[GGA-PBEsol] VNiSi (P3m1): a = 3.785 angstrom, c-axis lattice parameter = 9.672 angstrom